We ran r2SCAN on O14P5Sm (#14) and found that its valence-band separation Ev1 − Ev2 is 0.00 eV.
When AgK5O2Te (#123) is calculated with r2SCAN+rVV10, the valence-band separation Ev1 − Ev2 is 0.00 eV.
When Tl3Br2Cl (Immm) is calculated with r2SCAN+rVV10, the valence-band separation Ev1 − Ev2 is 0.60 eV.
We ran r2SCAN+rVV10 on C22H28I2N4O2PtS2 (#2) and found that its valence-band separation Ev1 − Ev2 is 0.07 eV.